Simulation summary

Pt_5 cluster on the clean NiAl(110) surface by r2SCAN+rVV10 (remark: this method missed its lab check; reactions weren't searched for, so a lower one may exist) -> energy of the surface-bond-breaking configuration relative to the lowest-energy intact configuration -0.67 eV